{"compound": "Mg2LaPt2", "space_group": "I4/mmm", "system": "(100) surface, 4.1 Å film", "method": "r2SCAN+SOC", "computed band gap [eV]": 0.00}
{"compound": "Ge2SbPTe6", "space_group": "Pm", "method": "HSE", "computed band gap [eV]": 0.00}
{"compound": "β-Ge3N4", "space_group": "P63/m", "system": "(0001) surface, 7.7 Å film", "method": "r²SCAN", "computed band gap [eV]": 1.15}
{"compound": "scandium indium bismuth nitride (Sc4InBiN2)", "space_group": "P-6m2", "system": "(11-20) facet, 6.6 Å film", "method": "HSE", "computed band gap [eV]": 0.00}
{"compound": "Ti2Nb2CN3(010) surface", "space_group": "C2/m", "system": "6.1 Å film", "method": "GGA-PBEsol", "computed band gap [eV]": 0.00}
{"compound": "cobalt titanium sulfide (CoTi2S4)", "space_group": "C2/m", "system": "(001) facet, 10.2 Å film", "method": "HISS", "computed band gap [eV]": 0.00}
{"compound": "ScHCl", "space_group": "R-3m", "method": "r2SCAN+D3(BJ)", "computed band gap [eV]": 0.00}
{"compound": "rubidium sodium rhodium fluoride (Rb2NaRhF6)", "space_group": "Fm-3m", "system": "(110) facet, 6.0 Å film", "method": "r²SCAN", "computed band gap [eV]": 2.43}
{"compound": "Tl2RuCl2Br4", "space_group": "C2/m", "system": "(110) surface, 11.3 Å film", "method": "HSE", "computed band gap [eV]": 1.22}
{"compound": "neptunium chloride (NpCl3)", "space_group": "P63/m", "system": "(0001) facet, 10.5 Å film", "method": "HSE", "computed band gap [eV]": 3.19}
{"compound": "intermetallic YAu2Ga2(100) surface", "space_group": "I4/mmm", "system": "4.0 Å film", "method": "HSE", "computed band gap [eV]": 0.00}
{"compound": "Ge3SeTe2", "space_group": "P3m1", "method": "r²SCAN", "computed band gap [eV]": 0.61}
{"compound": "zirconium niobium nitride (Zr3Nb2N5)", "space_group": "C2/m", "system": "(100) facet, 18.4 Å film", "method": "GGA-PBEsol", "computed band gap [eV]": 0.00}
{"compound": "GeBi2Se4", "space_group": "R3m", "method": "HSE", "computed band gap [eV]": 0.46}
{"compound": "B8 MgTe(11-20) surface", "system": "6.3 Å film", "experimental value": "bulk MgTe (zincblende, F-43m): band gap 3.4 eV (direct, low temperature)", "method": "TASK", "computed band gap [eV]": 2.76}
{"compound": "cobalt nickel tin antimonide (CoNiSnSb)", "space_group": "Pmma", "method": "r2SCAN-L", "computed band gap [eV]": 0.00}